When a surface Si atom (bonded to 3 O, and to O of the adsorbate; 1.3 Å below the adsorbate-free surface's top heavy atom) beside reacted acetone (inserted into a surface Si-O bond) on amorphous SiO2 with 4.1 OH per nm² (coverage 0.69 per nm²) is calculated with r2SCAN on r2SCAN+rVV10 geometries (remark: one small patch, and a learned potential made the glass; the surface is metastable, as it has a lower form; other products may be lower), the ground-state q_Bader(Si) is 3.23 e and the Bader charge of Si with the core hole (hole charge included) is 3.49 e.
We ran PBE0-D3(BJ) on gaseous Al(hfac)3 (hfac: hexafluoroacetylacetonato) and found that its r(Al-O) between the central atom and the ligand is 1.881 angstrom, its intrinsic atomic orbital charge on the central Al is 1.32 e and its QTAIM charge on the central Al is 2.60 e.
When a Zn atom (bonded to 5 O; 2.77 Å from the defect) at interstitial H (charge -1; as H on metal; nearest metals Zn at 1.7 Å, Zn at 1.9 Å, In at 2.5 Å, Zn at 2.6 Å and Zn at 2.7 Å) in amorphous In-Zn oxide (In:Zn = 1:5) is calculated with LAK on r2SCAN geometries (remark: such values missed their lab check; a learned potential made the glass; usually not the lowest form at this charge), the ⁶⁷Zn C_Q is 10.2 MHz.
We ran detailed balance with unit sticking on r2SCAN+rVV10//rev-vdW-DF2 on Zn(C2H5)(acac)/Ni(111) (acac: acetylacetonate) (remark: the same calculation in rev-vdW-DF2 missed its lab check on binding energies; some starts fell apart, so it may be short-lived) and found that its log10 of the desorption rate constant in s⁻¹ at 200 °C is -6.8, its log10 of the desorption rate constant in s⁻¹ at 300 °C is -2.3 and its log10 of the desorption rate constant in s⁻¹ at 400 °C is 0.9.
We ran r2SCAN+rVV10 on a Pca2_1 HfO2 (001) slab in vacuum (12 cation layers) (polar axis: c, adsorbates: none, face labels: as-cut polarization) (remark: not checked against measurements; the film left that phase as it relaxed, and what it became depends on the search; the phase may yet survive in DFT; a lower form may have been missed) and found that its excess stress per surface in the direction of the 5.01 Å cell edge (positive values tensile) is -2.93 N/m, its half the slab's total excess 2D stress perpendicular to the 5.01 Å lattice vector (tensile positive) is 7.07 N/m and its excess shear stress abs(σ_12) per slab surface (axis 1 along the 5.01 Å lattice vector) is 5.06 N/m.
We ran r2SCAN+rVV10 on rescaled rev-vdW-DF2 geometries on Si in place of one Rh atom 0.5 Å below the Si-terminated MnP-type RhSi(011) surface (indexed with b < a < c, Si off-site after relaxation) (remark: the same calculation in rev-vdW-DF2 missed its lab check on pure metals) and found that its Si-for-Rh substitution energy vs. solid silicon and rhodium is 2.06 eV.
We ran HSE06-D3(BJ)//r2SCAN+rVV10 on the ligand transfer F* + Hacac → acac* + HF, which hands acac to a top Zr atom (originally bonded to 5 F and 3 O) on fluorinated (-111) surface of monoclinic ZrO2 with 18.0 F atoms per nm² (in-plane supercell area: 1.33 nm2) (remark: not checked against measurements; the starting site has a lower form; the surface is metastable, as it has a lower form) and found that its reactant adsorption energy before reaction (negative means binding) is -1.39 eV and its reaction energy ΔE = E(separated products) − E(separated reactants), lowest-energy surface structure found is -0.55 eV.
When an O atom (bonded to 1 In, 1 Ga and 1 Zn; 3.80 Å from the defect) at interstitial H (charge +1; as a hydroxyl; nearest metals In at 2.6 Å, Ga at 2.7 Å, Zn at 2.7 Å, Zn at 2.8 Å and Ga at 3.0 Å) in non-crystalline InGaZnO4 is calculated with r2SCAN meta-GGA (remark: not checked against measurements; a learned potential made the glass; without the cell's charged background, about 0.2 eV higher per unit of positive charge; with the core hole its sign may differ), the initial-state contribution to the O 1s binding energy shift from the average over O atoms in the defect-free film is -0.47 eV and the initial-state ΔBE(O 1s) vs. the same atom without the defect is 0.26 eV.
We ran r2SCAN+rVV10 on the 6-cation-layer rutile (P42/mnm) SnO2(101) slab in vacuum (NH3 uptake: 1 per 27 Å² per face) (remark: not checked against measurements; sensitive to the arrangement of H) and found that its absolute vacuum-level difference between the two surfaces is 0.00 eV and its IP − IP_bare (each from the bulk valence band edge and averaged over both faces) is -2.47 eV.
We ran ωB97M-V/SMD//B3LYP-D4 with 12 explicit outer waters on [Mn(OH)2(H2O)4] dissolved in water (octahedral, S = 5/2) and found that its mean total outer-water charge ⟨Q_IAO⟩ is -0.11 e.
We ran ωB97X-D3(BJ) on gaseous AlH(SMe)⁺ (singlet, cation of: hydrido(methanethiolato)aluminium) and found that its Al(center)–H(ligand) distance is 1.548 angstrom, its R_Al–S is 2.087 angstrom and its ∠H–Al–S is 178 deg.
When W interstitial at the 90° Shockley partial dislocation in silicon [Fd-3m] (Burgers vector 1/6⟨112⟩, line along ⟨110⟩, glide plane (111), core structure: glide set, with the double-period reconstruction, one defect per 15.4 Å of line) is calculated with HSE06 on r2SCAN geometries (remark: the same calculation in r2SCAN missed its lab check), the defect–dislocation binding energy at E_F = E_V + 0.09 eV, positive for attraction is 0.46 eV and the defect–dislocation binding energy at E_F = E_V + 0.97 eV, positive for attraction is 0.50 eV.
We ran ωB97M-V/C-PCM//B3LYP-D4 on the aqueous oxidation of the Si-H bond of Si(SiH3)3-H (a cluster model of silicon) by H2O2 with NH3 (3 further explicit waters, etchant at 1 mol/L, its parts already together, multistep oxidation) (remark: this method missed its lab check) and found that its Gibbs energy change ΔG for forming the prereaction complex from the separated reactants at 25 °C is 38.7 kJ mol⁻¹, its first transition-state free energy referenced to the reactants at infinite separation (silicon–oxygen bond formation, 25 °C) is 74.8 kJ mol⁻¹, its Gibbs energy of the addition intermediate at 25 °C measured from the isolated reactants is 62.4 kJ mol⁻¹ and its free energy of the product complex with respect to the isolated reactants at 25 °C is -373.1 kJ mol⁻¹.
When the reaction Ti-O + NH3 → Ti-NH2 + H-O of one molecule with one Ti-O bond in amorphous TiO2 (at one 1.82 Å bond picked as typical, with the attacked Ti bonded to 5 O, and the leaving O to 2 Ti at an angle of 146° to the bond) is calculated with rev-vdW-DF2 on r2SCAN+rVV10 geometries (remark: the same calculation in r2SCAN+rVV10 missed its lab check on reaction energies; a learned potential made the glass; other bonds change too; the search is unsure in glasses with a metal; the attacked bond doesn't fully break), the energy of the product minus that of the free molecule plus the empty glass is 1.58 eV.
We ran optB88-vdW//rev-vdW-DF2 on Mo((CH3)3CN) adsorbed on Si-terminated tetragonal MoSi2(112) (remark: the same calculation in rev-vdW-DF2 missed its lab check) and found that its E_f (vs. Mo(s), CH4(g), NH3(g), H2(g)) is 2.04 eV.
When C on Al's site in alpha-Al2O3 [R-3c] (charge +1, C relaxed off the site, no free-carrier scattering, averaged over directions) is calculated with HSE06 (partly with r2SCAN force constants) + T-matrix and Boltzmann transport (remark: the same calculation in r2SCAN missed its lab check on dopants that give free carriers; the defect's scattering is probably a little low), the n_defect for a 10% reduction in κ_L at 300 K is 3.3e+19 cm⁻³ and the n_defect for a 50% reduction in κ_L at 300 K is 5.5e+20 cm⁻³.
When MoO2Cl2 adsorbed on a full inhibitor layer of C6H6 (bound by C6H6 → C6H5* + ½ H2; 2.6 per nm²) on Mo(110) (clean surface) (in-plane cell area 1.54 nm², pressure of the gas 10 Pa) is calculated with transition-state theory on rev-vdW-DF2//r2SCAN+rVV10 (remark: not checked against measurements; it binds more strongly between the inhibitors; with estimated vibrations), the base-10 logarithm of the equilibrium fractional coverage of the intact adsorbate at 400 °C, without reactions is -4.8.
When the gas-phase dissociative ionization e⁻ + AlMe2(NMe2) → AlMe(NMe2) + CH3⁺ + 2 e⁻ is calculated with r2SCAN-D4//ωB97X-D3(BJ) (remark: not checked against measurements), the 0 K thermochemical limit for the reaction is 13.43 eV.
We ran ωB97M-V//ωB97X-D3(BJ) on the dissociation of an isolated IrF(CO)2 molecule into Ir(CO)2 and F⁻ upon capture of a free electron (remark: not checked against measurements) and found that its 0 K thermochemical limit for the reaction is 1.20 eV.
When the etch step ClF3(g) → Cl (on 3 Co) + 3 F (each on 3 Co) (ClF3 breaking its Cl-F bond) on clean Co(0001) slab (in-plane supercell area: 0.84 nm2) is calculated with RPBE//r2SCAN+rVV10 (remark: not checked against measurements), the reaction energy referenced to the separated reactants is -7.84 eV.
When antisite disorder in NiAl [Pm-3m] (long-range order parameter 0.75, where 1 is ordered and 0 random) is calculated with LDA on PBEsol geometries, the electronic density of states at the Fermi energy, N(E_F) is 0.41 states/(eV atom) and the total energy per atom referenced to the perfect lattice is 0.140 eV per atom.
We ran r2SCAN with half a core hole on an O atom (neighbours Zn at 1.93 Å (which has 4 O), In at 2.05 Å (5 O), In at 2.17 Å (5 O)) in a-In–Ga–Zn–O with cation ratio In:Ga:Zn = 1:1:2 (pristine, quenched model 2, 1 eV broadening, energies calibrated against the measured ZnO peak) (remark: not checked against measurements; a learned potential made the glass) and found that its cross section at the 1st of 3 maxima in the O K-edge NEXAFS spectrum is 1.01 Mb, its X-ray absorption cross-section σ at the 2nd of 3 O K-edge peaks is 0.97 Mb and its σ_abs at the 3rd of 3 O K-edge peaks is 0.49 Mb.
We ran transition-state theory with Eckart tunneling on ωB97M-V//ωB97X-D3(BJ) on the gas-phase reaction Hf(N(CH3)2)3Cp + cyclo[CH2SiH2CH2SiH2] → Hf(CH2SiH2CH2SiH2N(CH3)2)(N(CH3)2)2Cp (second reactant: a molecular model of a carbosilane ring of two Si; surface modeled: a low-k organosilicate) (remark: not checked against measurements; another of the model's groups binds in the highest saddle, which may lie too low) and found that its decadic logarithm of the reaction rate constant in cm³ per molecule per second at 100 °C in the high-pressure limit is -24.9, its decadic logarithm of the reaction rate constant in cm³ per molecule per second at 200 °C in the high-pressure limit is -23.4, its decadic logarithm of the reaction rate constant in cm³ per molecule per second at 300 °C in the high-pressure limit is -22.3 and its decadic logarithm of the reaction rate constant in cm³ per molecule per second at 400 °C in the high-pressure limit is -21.5.
When thermally activated (plasma-free) ALD of WSi2 on tetragonal WSi2(112) with Si termination, exposures in the order WO2Cl2, SiH4, H2 (doses: 10 Pa for 2 s then 100 Pa for 10 s then 100 Pa for 10 s, with 5 s purges) is calculated with a mean-field microkinetic model on RPBE//rev-vdW-DF2 (worse than guessing on published processes) (remark: this model missed its lab check; some by-products' volatility is assumed; saturation is unsure, as dense layers rebuild the surface; no growth of WSi2, with solid SiO2 favoured; that may be false, as this functional puts deposition too far uphill), the net Si growth per cycle at 200 °C is 0.00 atoms/nm² and the net W growth per cycle at 200 °C is 0.00 atoms/nm².
We ran rev-vdW-DF2 on the surface reaction cyclo[CH(CH2CH3)CH2CH2CH2CH2](ads) → cyclo[C(CH2CH3)CH2CH2CH2CH2](ads) + H(ads) on Ru(10-15) (remark: not checked against measurements) and found that its reaction energy E_rxn, non-interacting separate adsorbates is -0.37 eV.
We ran optB88-vdW//rev-vdW-DF2 on the Langmuir–Hinshelwood step cyclo[C(CHC)CCHCHCH](a) + O(a) → cyclo[C(CHC)CCCHCH](a) + OH(a) over Ir(111) (remark: the same calculation in rev-vdW-DF2 missed its lab check) and found that its transition-state energy relative to the separately adsorbed reactants is 1.49 eV.
We ran ωB97M-V//ωB97X-D3(BJ) on gaseous AlH2(NEtMe2) (name: (ethyldimethylamine)dihydridoaluminium) and found that its Al 3p character of the excess-electron orbital in the relaxed anion is 61 %, its Al 3s character of the excess-electron orbital in the relaxed anion is 26 %, its H 1s character of the excess-electron orbital in the relaxed anion is 10 % and its RMS radius of the excess-electron orbital in the relaxed anion is 2.2 angstrom.
We ran RPBE on r2SCAN geometries on Na on Ta's site in amorphous Ta2N (mean over sites) (remark: not checked against measurements; a learned potential made the glass; only 1 site gave a value; sites were chosen for an easy hop of the host's atom) and found that its impurity–vacancy binding energy with a neighboring V_Ta (positive values mean attraction) is 1.74 eV.
When the reaction CH3C(CH)N* → CH3CCH* + N* on Co/Si-terminated CoSi(100) is calculated with rev-vdW-DF2 (remark: this method missed its lab check), the energy barrier for the surface reaction from the adsorbed initial state is 1.51 eV.
We ran scalar-relativistic r2SCAN on an isolated pair of neutral As and Sn atoms (lowest electronic state found, spin-unrestricted) (remark: spin-contaminated, so the true ground state's may differ) and found that its N↑ − N↓ at 0.4 Å separation is 1.
We ran r2SCAN+rVV10//rev-vdW-DF2 on the surface reaction CH3CH2CH2C_ads → CH3CH2CHC_ads + H_ads on NiSi(111), Ni/Si termination (remark: the same calculation in rev-vdW-DF2 missed its lab check) and found that its energy barrier for the surface reaction from the adsorbed initial state is 0.65 eV.
When the Si adatom on Si-terminated fluorite NiSi2(311) (most stable termination, unreconstructed) is calculated with r2SCAN meta-GGA (remark: this method missed its lab check on pure metals' adatoms; a lower path may exist; this ideal face wouldn't be stable in equilibrium), the migration energy along [0-11] is 1.03 eV and the E_m (⊥ [0-11]) is 1.19 eV.